Computed values

We ran rev-vdW-DF2 on the reaction Rh(C2H4)2(Cp)* → Rh(C2H4)(Cp)* + C2H4* on Rh(211) precovered with 11.2 H per nm² (lateral cell area: 1.78 nm²) (remark: further bonds break past the saddle) and found that its Rh–C distance in the transition state, breaking bond is 2.31 Å, its imaginary frequency of the transition state (magnitude, rigid slab) is 84 cm^-1, its Bader charge on the adsorbate in the transition state (net) is -0.13 e and its change in forward activation energy on including zero-point energy is -0.01 eV.